Simulation summary

[PBE+D3(BJ)] triclinic Li3Ga2AlSO5 [P1] (remark: doubtful: it includes the strain energy of another functional's geometry): mixing enthalpy with respect to C2/m Li3Ga2AlO6 and C2/m Li3Ga2AlS6 = 91.59 meV per atom